KIrO2 in P63/mmc, #194 was studied in r²SCAN, where its hole mass (harmonic mean over directions) equals 2.413 m_e.